DFT results

ZnAg₄Mg₂ (space group Cmmm, no. 65) / r²SCAN / formation energy per atom -0.1 eV atom⁻¹
Al₂Pd₇Si₂ (space group Imm2, no. 44) / r²SCAN / EFG tensor eigenvalue Vzz for Al 1.80 ×10²¹ V/m² / electric field gradient asymmetry η at the aluminum nucleus 0.29 / magnitude of CQ(Al) 6.39 MHz / highest zero-field quadrupole resonance frequency of the Al nuclei 1.89 MHz
MnNi2Cu (space group P4/mmm) / r²SCAN / atomic volume 11 Å3/atom
InNbO3 (space group R-3) / r²SCAN / bandgap (r2SCAN, SOC not included) 1.09 eV
AuPt₄Fe₅ (space group P4/mmm, no. 123) / r2SCAN + spin-orbit coupling / magnetocrystalline anisotropy constant 6.33 MJ/m³ / magnetic anisotropy ΔE 1.1 meV per magnetic atom / magnetocrystalline anisotropy field μ₀H_A 11 T / magnetic hardness parameter 1.96 / theoretical (BH)_max 412 kJ/m³ / magnetic polarization J (spin only) 1.44 T
Mo₂V (space group C2/m, no. 12) / r²SCAN / ε2^inter(0.5 eV) 78 / ε2^inter(0.75 eV) 51 / ε2^inter(1 eV) 46 / ε2^inter(1.25 eV) 41 / ε2^inter(1.5 eV) 33 / ε2^inter(2 eV) 27
Sc8Cu2In (space group C2/m) / r²SCAN / Sc 3d projected DOS at the Fermi level (states/eV per Sc atom) 0.70 / Cu 3d projected DOS at the Fermi level (states/eV per Cu atom) 0.064 / In 5s projected DOS at the Fermi level (states/eV per In atom) 0.015 / In 5p projected DOS at the Fermi level (states/eV per In atom) 0.26
Ti3Co2In (space group P4/mmm) / r²SCAN / Ti 3d orbital occupancy per atom 2.9 / occupied Ti 3d band centre relative to EF -1.87 eV / Co 3d orbital occupancy per atom 7.8 / occupied Co 3d band centre relative to EF -2.47 eV / In 5s orbital occupancy per atom 1.1 / occupied In 5s band centre relative to EF -6.20 eV
Tl₃Na₂CsCl₆ (space group C2/m, no. 12) / r2SCAN+rVV10 / electron m* (∥ b) 0.78 m₀ / me* (⊥ bc) 8.6 m₀ / effective electron mass in the c direction 15 m₀
NiCa₂Si₂ (space group C2/m, no. 12) / r²SCAN / ε2^inter(3 eV) 8.1 / ε2^inter(5 eV) 6.4
Heusler Co2ZrSn (space group Fm-3m) / r²SCAN / shortest Co–Sn distance 2.71 Å / shortest Co–Zr distance 2.71 Å
UK₂I₈ (space group C2/m, no. 12) / r2SCAN+rVV10 / magnetic moment 0.0 μB/atom
Ba2Pd4GeAs3 (space group P-4m2) / r²SCAN / ⟨q_Bader⟩(Ba) 1.29 e / ⟨q_Bader⟩(Pd) -0.38 e / ⟨q_Bader⟩(Ge) 0.09 e / ⟨q_Bader⟩(As) -0.38 e
Cm₂MoN₄ (space group Fddd, no. 70) / r2SCAN shifted to the HSE06 gap / long-wavelength limit of the optical refractive index n∞ 2.80 / high-frequency dielectric constant 7.83 / index of refraction n for 589 nm light 3.10 / long-wavelength Δn 0.152 / birefringence Δn at 589 nm 0.122 / direct absorption onset at α = 1 μm⁻¹ 2.19 eV
SnPt₂Tm (space group P6₃/mmc, no. 194) / r²SCAN / D(EF) with spin-orbit interaction 0.41 per eV per atom
Nb₆Ta₅Hf (space group Immm, no. 71) / r²SCAN / C11 233 GPa / C12 143 GPa / C13 151 GPa / C22 240 GPa / C23 141 GPa / C33 240 GPa